DFT results

two-quintuple-layer α-In₂Se₃ slab with stacking sequence AbBcA-BaCcB and both tetrahedral sides turned away from the van der Waals gap, sites lettered from the bottom, anions in capitals, in an applied vertical field D/ε0, positive upward, atoms held fixed by HSE06 on r2SCAN+rVV10 geometries (remark: not checked against measurements) → perpendicular electronic 2D polarizability α2D/ε_0 (slope of potential step vs. external field) 16.77 Å
diamond cubic Si [Fd-3m], vacancy of Si next to a vacancy of Si, in its lowest form at each charge by DD-r2SCAN (remark: the spin is unsure) → Ω_rel at q = 0 -26.6 Å^3, minimum dE_f/dε over defect orientations for biaxial tensile strain in the (001) plane, charge state 0 103 meV/%, max. slope of formation energy vs. (001) biaxial tensile strain across orientational variants of the defect, charge 0 417 meV/%, lowest slope of formation energy vs. tensile strain among defect orientations, uniaxial stress along [110], charge 0 8 meV/%, maximum ∂E_form/∂ε over orientations, uniaxial tension along [110] with lateral relaxation, charge state 0 382 meV/%